{"formula": "Al4As3Sb", "sg": "R3m", "xc": "PET-MAD-S 1.6 (machine-learned potential)", "stiffness matrix element C44 [GPa]": 32.48, "ν_H": 0.261, "Vickers hardness H_V from an empirical formula [GPa]": 5.416, "longitudinal sound velocity v_l (polycrystalline) [km s⁻¹]": 5.362, "transverse sound velocity v_t of the polycrystalline aggregate [km s⁻¹]": 3.051, "Debye temperature from elastic wave velocities [K]": 347.8}
{"formula": "KGdSe2", "sg": "No. 166", "xc": "r2SCAN", "stiffness matrix element C44 [GPa]": 24.85, "maximum site-projected spin moment [μB]": 6.773, "ν_H": 0.244, "longitudinal sound velocity v_l (polycrystalline) [km s⁻¹]": 3.865, "transverse sound velocity v_t of the polycrystalline aggregate [km s⁻¹]": 2.250, "Debye temperature from elastic wave velocities [K]": 240.1}
{"formula": "AuAgIr4Y6", "sg": "No. 139", "xc": "MACE-MPA-0 (machine-learned potential)", "stiffness matrix element C44 [GPa]": 42.10, "ν_H": 0.351, "longitudinal sound velocity v_l (polycrystalline) [km s⁻¹]": 3.760, "transverse sound velocity v_t of the polycrystalline aggregate [km s⁻¹]": 1.803, "Debye temperature from elastic wave velocities [K]": 217.0}
{"formula": "Al5Ag", "sg": "No. 164", "xc": "EAM (force field)", "stiffness matrix element C44 [GPa]": 25.50, "ν_H": 0.357, "longitudinal sound velocity v_l (polycrystalline) [km s⁻¹]": 5.541, "transverse sound velocity v_t of the polycrystalline aggregate [km s⁻¹]": 2.615, "Debye temperature from elastic wave velocities [K]": 343.3}